[r²SCAN] AgO8W2Y (C2/m): E_f = -2.47 eV per atom